Calculated properties

Crystal, Symmetry, Method, Fermi-surface rms of the electron group velocity [×10⁶ m/s], Logarithmic moment ωln of the Eliashberg function [meV], Allen–Dynes root-mean-square phonon frequency ω2 [meV], Product λ⟨ω²⟩ of electron-phonon coupling strength and mean-square phonon energy [meV²], Energy below which phonons contribute 50% of the EPC constant λ [meV], ħω_max [meV]
SrAu2Al2, P4/nmm, r²SCAN, 0.69, 9.4, 16, 140, 8.0, 34
Tb4Rh7Sb6, Im-3m, r²SCAN, 0.33, 12, 14, 92, 12, 28